DFT results

At the DFT-r2SCAN level, Mg4PdTl (space group I422) shows a density of 5.346 g/cm³, a mean distance to the nearest neighbour of 2.844 Å, a lattice constant a of 6.792 Å, a lattice constant c of 5.494 Å and a mean distance from the Tl site to its 10 nearest neighbours of 2.863 Å.
According to r²SCAN+rVV10, CaCu2P2 (space group I4/mmm) has a density of states within about 0.2 eV of the Fermi level of 0.271 states/eV per atom.